monoclinic CdZn2O3 (space group P2_1) by DFT (r2SCAN) → cell parameter a 3.348 Å, b-axis lattice constant 5.245 Å, lattice parameter c 9.142 Å